{"formula": "InAlS3", "sg": "R-3c", "xc": "MACE-MPA-0 (machine-learned potential)", "atomic volume [Å^3/atom]": 19.7}
{"formula": "AlB2Ga3N6", "sg": "#8", "case": "external pressure of 8 GPa", "xc": "PET-OMAD-S (machine-learned potential)", "atomic volume [Å^3/atom]": 9.0}
{"formula": "VSi", "sg": "Fm-3m", "xc": "SevenNet-0 (machine-learned potential)", "atomic volume [Å^3/atom]": 14.7}
{"formula": "CaGeHgSb2", "sg": "#187", "case": "-0.8% isotropic strain within the (0001) plane", "xc": "DFT (r2SCAN)", "atomic volume [Å^3/atom]": 30.6}